First-principles data

1. ordered GeS0.5Se0.5 (No. 26): optB88-vdW total-energy difference E − E(ordered Pmn21) -0.356 meV per atom
2. ordered SnS0.5Se0.5 (No. 14): DFT-PBE (remark: doubtful: it includes the strain energy of another functional's geometry) total-energy difference E − E(ordered Pmn21) -0.576 meV per atom